Calculations on CoNi3Cu2 in P-3m1 with EAM (force field) yield a G_Hill of 74.97 GPa, a Young's modulus E in the Hill approximation of 193.9 GPa, a C11 of 282.5 GPa, a C12 of 106.8 GPa, a C13 of 81.90 GPa and a C33 of 299.1 GPa.
Calculations on Ge4SnS2Se3 in R-3m with PET-OMat-S (machine-learned potential) yield a G_Hill of 30.78 GPa, a Young's modulus E in the Hill approximation of 77.63 GPa, a C11 of 91.87 GPa, a C12 of 27.42 GPa, a C13 of 42.24 GPa and a C33 of 80.36 GPa.
With MEAM (force field), we obtain for Cr3Fe5 in Cmmm a G_Hill of 28.91 GPa, a Young's modulus E in the Hill approximation of 82.27 GPa, a polycrystalline Poisson's ratio ν (Hill average) of 0.423, a polycrystalline P-wave velocity of 5.325 km s⁻¹, a polycrystalline transverse sound velocity of 1.950 km s⁻¹ and a θD from elastic constants of 288.9 K.
With MACE-MPA-0 (machine-learned potential), we obtain for MnAl6Ga2 in P-62m a G_Hill of 23.20 GPa, a Young's modulus E in the Hill approximation of 63.34 GPa, a C11 of 120.3 GPa, a C12 of 73.26 GPa, a C13 of 62.16 GPa and a C33 of 86.00 GPa.
With PBEsol, we obtain for BaMgAg2Nb2O8 in P-3 (on the lattice of BaMgAg2As2O8) a G_Hill of 28.79 GPa, a Young's modulus E in the Hill approximation of 79.92 GPa, a C11 of 186.1 GPa, a C12 of 144.7 GPa and a C13 of 74.57 GPa.
Calculations on Mn3Fe3PtNi in P4mm with PET-OMat-S (machine-learned potential) yield a G_Hill of 76.34 GPa, a Young's modulus E in the Hill approximation of 164.3 GPa, a C11 of 113.9 GPa, a C12 of 32.82 GPa, a C13 of 41.22 GPa and a C33 of 124.0 GPa.
With CHGNet 0.3.0 (machine-learned potential), we obtain for Tl2MnFCl3 in Immm (remark: not the ground state) a G_Hill of 4.70 GPa, a Young's modulus E in the Hill approximation of 13.05 GPa, a polycrystalline Poisson's ratio ν (Hill average) of 0.387, a polycrystalline P-wave velocity of 2.200 km s⁻¹, a polycrystalline transverse sound velocity of 0.944 km s⁻¹ and a θD from elastic constants of 106.6 K.
With EAM (force field), we obtain for FePd2Ni in I4/mmm a G_Hill of 49.06 GPa, a Young's modulus E in the Hill approximation of 134.2 GPa, a C11 of 213.1 GPa, a C12 of 141.8 GPa, a C13 of 156.6 GPa and a C33 of 188.3 GPa.
Calculations on Ga5AlN4As2 in Cm with PET-OMat-S (machine-learned potential) yield a G_Hill of 58.91 GPa, a Young's modulus E in the Hill approximation of 149.9 GPa, a polycrystalline Poisson's ratio ν (Hill average) of 0.273, a polycrystalline P-wave velocity of 5.876 km s⁻¹, a polycrystalline transverse sound velocity of 3.285 km s⁻¹ and a θD from elastic constants of 444.1 K.
With SOGGA, we obtain for BaCaPt in P4/nmm a G_Hill of 14.21 GPa, a Young's modulus E in the Hill approximation of 37.91 GPa, a C11 of 57.21 GPa, a C12 of 22.56 GPa, a C13 of 32.20 GPa and a C33 of 54.45 GPa.
Calculations on SrZn2O3 in Immm with rigid-ion Morse (force field) yield a G_Hill of 59.78 GPa, a Young's modulus E in the Hill approximation of 154.6 GPa, a polycrystalline Poisson's ratio ν (Hill average) of 0.293, a polycrystalline P-wave velocity of 5.785 km s⁻¹, a polycrystalline transverse sound velocity of 3.129 km s⁻¹ and a θD from elastic constants of 453.2 K.
Calculations on Ag3Cd2AsO6 in C2/m with r2SCAN yield a G_Hill of 28.59 GPa, a Young's modulus E in the Hill approximation of 79.44 GPa, a polycrystalline Poisson's ratio ν (Hill average) of 0.389, a polycrystalline P-wave velocity of 4.724 km s⁻¹ and a polycrystalline transverse sound velocity of 2.010 km s⁻¹.